Calculated properties

reaction Rh(Me-amd)(CO)2* → Rh(CH3NC(CH3)NCH2)(CO)2* + H* on Rh(111) precovered with 5.1 C2H5 per nm², 1.57 nm² cell, Me-amd: N,N'-dimethylacetamidinate | harmonic transition-state theory on optB88-vdW//rev-vdW-DF2 (remark: the same calculation in rev-vdW-DF2 missed its lab check on clean surfaces' barriers; a ligand is bound by another atom than usual; may be too fast, as any rise to the separated fragments isn't counted) | 200 °C forward rate constant, log10(k/s⁻¹): 1.3 | 300 °C forward rate constant, log10(k/s⁻¹): 3.3 | 400 °C forward rate constant, log10(k/s⁻¹): 4.7
the reaction MoOCl4* → MoOCl3* + Cl* on Si-terminated Mo3Si(110) precovered with 5.2 I per nm², 1.35 nm² cell | harmonic transition-state theory on RPBE//rev-vdW-DF2 (remark: only an estimate, as no saddle converged; may be too fast, as any rise to the separated fragments isn't counted) | 200 °C forward rate constant, log10(k/s⁻¹): 9.0 | 300 °C forward rate constant, log10(k/s⁻¹): 9.6 | 400 °C forward rate constant, log10(k/s⁻¹): 10.1
AlH3(N(CH3)3)(ads) → AlH2(N(CH3)3)(ads) + H(ads) on NiAl(100) (Al-terminated) | harmonic transition-state theory on RPBE//rev-vdW-DF2 | 200 °C forward rate constant, log10(k/s⁻¹): 8.5 | 300 °C forward rate constant, log10(k/s⁻¹): 9.4 | 400 °C forward rate constant, log10(k/s⁻¹): 10.0 | log10 k_b (s⁻¹ per site, unit coverages) at 300 °C: 8.7 | log10 of the probability of reaction per surface impingement from the gas at 300 °C: 0.0
reaction Sc(cyclo[C(CH2)CHCHCHCH])* → Sc* + cyclo[C(CH2)CHCHCHCH]* on Sc/Si-terminated ScSi(010) (axes c < a < b) | harmonic transition-state theory on r2SCAN+rVV10//rev-vdW-DF2 (remark: the same calculation in rev-vdW-DF2 missed its lab check on barriers) | 200 °C forward rate constant, log10(k/s⁻¹): -6.1 | 300 °C forward rate constant, log10(k/s⁻¹): -2.8 | 400 °C forward rate constant, log10(k/s⁻¹): -0.5 | log10 k_b (s⁻¹ per site, unit coverages) at 300 °C: 7.6